Computed values

Crystal & Symmetry & Functional & Remark & E$_f$ [eV/atom] & measured \\
\hline
Ni6CoPt & P-6m2 & WC & doubtful: it includes the strain energy of another functional's geometry & 0.01 & - \\
TaIr$_3$ & R$\bar{3}$m, #166 & DFT (PBEsol) & - & -0.68 & - \\
CdSiPAs & Cc, #9 & r2SCAN+D3(BJ) & doubtful: it includes the strain energy of another functional's geometry & -0.23 & - \\
Zn$_5$NiSe$_8$ & F$\bar{4}$3m, #216 & DFT (PBEsol) & - & -0.25 & - \\
HfTiPt2Se8 & C2 & rev-vdW-DF2 & doubtful: it includes the strain energy of another functional's geometry & -0.75 & - \\
CuAgTlAlS$_4$ & I$\bar{4}$, #82 & r2SCAN meta-GGA & - & -0.61 & - \\
Hf$_4$SiGe$_3$ & Pm$\bar{3}$m, #221 & PET-OMAD-S (machine-learned potential) & - & -0.66 & - \\
CdSe & P42/mnm & revTPSS & doubtful: it includes the strain energy of another functional's geometry & -0.52 & CdSe (wurtzite, P63mc): formation enthalpy = -34.6 kcal/mol, or -0.75 eV/atom (298 K) \\
RbMgBi & P4/nmm, #129 & OFR2 & - & -0.55 & - \\
MoInO4 & P21/c & r2SCAN meta-GGA & doubtful: it includes the strain energy of another functional's geometry & -1.95 & - \\
U2Pt2Sn & P4/mbm & HSE06 hybrid DFT & - & -1.14 & - \\
Mn$_2$Fe$_3$ & C2/m, #12 & DFT-LDA & doubtful: it includes the strain energy of another functional's geometry & 0.07 & - \\
Cs$_4$H$_2$FBr & Pmmm, #47 & HSE06 hybrid DFT & - & -1.23 & - \\
Sr2MgZn & P4/mmm & MACE-MPA-0 (machine-learned potential) & - & -0.12 & - \\
LiNaPb$_2$Br$_4$Cl$_2$ & P1, #1 & PET-OMat-S+D3(BJ) (machine-learned potential) & - & -1.50 & - \\
Ti$_3$TaNb$_2$GeSi$_2$ & Amm2, #38 & DFT (PBEsol) & - & -0.67 & - \\